First-principles data

| Formula | Space group | Functional | Mean distance from the Na site to its 9 nearest neighbours [Å] |
|---|---|---|---|
| monoclinic Na2AuCuSe2 | C2/m | DFT-r2SCAN | 3.243 |